Computed values

crystal; case; functional; remark; thermochemical onset at 0 K [eV]
electron ionization of gaseous W(PF3)3 with neutral loss of W(PF3)2 to leave PF3⁺ and 2 free electrons; -; PBE0-D3(BJ)//ωB97X-D3(BJ); not checked against measurements; 14.17
gas-phase dissociative electron attachment e⁻ + InH2(NHtBu) → InH2⁻ + NHtBu; -; B2GP-PLYP-D3(BJ)//ωB97X-D3(BJ); not checked against measurements; 1.77
the gas-phase dissociative ionization e⁻ + ReOF → ReO⁺ + F + 2 e⁻; -; r2SCAN-D4//ωB97X-D3(BJ); "not checked against measurements; a ground state's spin is unsure"; 14.43
gas-phase dissociative electron attachment e⁻ + MoO2(OiPr) → MoO(OiPr)⁻ + O; -; B2GP-PLYP-D3(BJ)//ωB97X-D3(BJ); not checked against measurements; 5.66
reaction MoFCl2(g) + e⁻ → MoFCl(g) + Cl⁻(g); -; B2GP-PLYP-D3(BJ)//ωB97X-D3(BJ); not checked against measurements; 0.57
electron ionization of gaseous CoO(OH) with neutral loss of CoO to leave OH⁺ and 2 free electrons; -; ωB97M-V//ωB97X-D3(BJ); not checked against measurements; 16.78
reaction IrOCl2(g) + e⁻ → IrOCl⁺(g) + Cl(g) + 2e⁻; -; ωB97M-V//ωB97X-D3(BJ); not checked against measurements; 13.05
gas-phase dissociative electron attachment e⁻ + SiCpF2 → SiCpF + F⁻; -; PBE0-D3(BJ)//ωB97X-D3(BJ); not checked against measurements; 1.03
the gas-phase dissociative electron attachment e⁻ + RhOI2 → RhI2 + O⁻; -; PBE0-D3(BJ)//ωB97X-D3(BJ); "not checked against measurements; a ground state's spin is unsure"; 2.16
gas-phase ion-pair formation e⁻ + GeH(vinyl) → GeH⁺ + C2H3⁻ + e⁻; -; ωB97M-V//ωB97X-D3(BJ); not checked against measurements; 10.13
gas-phase dissociative electron attachment e⁻ + TiF4(NMe3) → TiF4⁻ + NMe3; -; B2GP-PLYP-D3(BJ)//ωB97X-D3(BJ); not checked against measurements; -0.59
gas-phase dissociative ionization e⁻ + Rh(iPr-amd)(CO)2 → Rh(iPr-amd)(CO) + CO⁺ + 2 e⁻; iPr-amd: N,N'-diisopropylacetamidinato; B2GP-PLYP-D3(BJ)//ωB97X-D3(BJ); not checked against measurements; 16.45
gas-phase dissociative ionization e⁻ + SiF(OMe)2 → Si(OMe)2⁺ + F + 2 e⁻; -; B2GP-PLYP-D3(BJ)//ωB97X-D3(BJ); not checked against measurements; 12.96
gas-phase dissociative electron attachment e⁻ + SiH3(iBu) → SiH2(iBu) + H⁻; -; r2SCAN-D4//ωB97X-D3(BJ); not checked against measurements; 3.04
reaction CCl2(g) + e⁻ → CCl(g) + Cl⁻(g); -; B2GP-PLYP-D3(BJ)//ωB97X-D3(BJ); not checked against measurements; -0.30
gas-phase ion-pair formation e⁻ + Mg(NMe2) → Mg⁺ + NMe2⁻ + e⁻; -; ωB97M-V//ωB97X-D3(BJ); not checked against measurements; 8.26